Computed values

Compound; Space group; Functional; Remark; Formation energy from the elements [eV/atom]
ordered Ga0.75Al0.25As0.25Sb0.75; #25; SevenNet-0 (machine-learned potential); -; -0.21
CdTl2Cl2; #139; r2SCAN; -; -0.72
Pt6GaSb; #225; optB88-vdW; doubtful: it includes the strain energy of another functional's geometry; -0.16
Cs2HgIBr3; #71; mBEEF; -; -1.39
KTlSi; P-6m2; PBEsol; -; 0.10
RbAgS; #187; LDA; -; -0.73
CsIBr2; #166; r2SCAN; -; -1.28
Pt2Si2S5O; Cm; MACE-MPA-0 (machine-learned potential); doubtful: it includes the strain energy of another functional's geometry; -0.74